DFT results

At the GGA-PBEsol level, rhombohedral ordered LaAl₀.₅Ga₀.₅O₃ [R3̄] (remark: doubtful: the cell and its end members may not have kept one structure) shows an energy of mixing from LaGaO3 and LaAlO3 in the R-3c structure of 3.876 meV/atom.